{"compound": "cesium magnesium zirconium sulfide Cs2Mg3Zr2S8", "space_group": "#2", "method": "DFT (PBEsol)", "remark": "doubtful", "hole mass (harmonic mean over directions) [m_e]": 0.664}
{"compound": "AgCl6CuInTl", "space_group": "#146", "method": "mBJ", "remark": "doubtful", "hole mass (harmonic mean over directions) [m_e]": 5.012}
{"compound": "F2Ra2Se", "space_group": "#139", "method": "r²SCAN+SOC", "remark": "doubtful", "hole mass (harmonic mean over directions) [m_e]": 1.054}
{"compound": "Pb2HfZrO6", "space_group": "R3", "method": "optB88-vdW", "hole mass (harmonic mean over directions) [m_e]": 1.013, "energy of mixing from PbHfO3 and PbZrO3 in the R-3 structure [meV/atom]": 0.665}
{"compound": "BeCdPbS4Zn", "space_group": "#82", "method": "r2SCAN meta-GGA", "hole mass (harmonic mean over directions) [m_e]": 0.537, "highest zone-centre vibration of the computed cell [cm⁻¹]": 495.2}
{"compound": "ClCsCuI", "space_group": "#63", "method": "r2SCAN meta-GGA", "remark": "doubtful", "hole mass (harmonic mean over directions) [m_e]": 1.718}
{"compound": "Bi2SSn2Te4", "space_group": "#160", "method": "r²SCAN+rVV10", "hole mass (harmonic mean over directions) [m_e]": 0.287}
{"compound": "As2F2HfO6", "space_group": "#164", "method": "rVV10", "remark": "doubtful", "hole mass (harmonic mean over directions) [m_e]": 2.306}
{"compound": "barium tin sulfide BaSnS3", "space_group": "#12", "method": "DFT (PBEsol)", "remark": "doubtful", "hole mass (harmonic mean over directions) [m_e]": 0.584}
{"compound": "lead tin fluoride Pb2SnF8", "space_group": "#12", "method": "MS2", "hole mass (harmonic mean over directions) [m_e]": 1.823}
{"compound": "AgZn2AlSe2S2", "space_group": "Fmm2", "method": "DFT (PBEsol)", "remark": "doubtful", "hole mass (harmonic mean over directions) [m_e]": 0.803}
{"compound": "AsB4PSb2", "space_group": "#38", "method": "WC", "hole mass (harmonic mean over directions) [m_e]": 0.232}